Calculations on AlGaSbAs (Cmmm) with HSE06 hybrid DFT yield a mixing enthalpy with respect to Cmmm Al<sub>2</sub>SbAs and Cmmm Ga<sub>2</sub>SbAs of 7.200 meV/atom.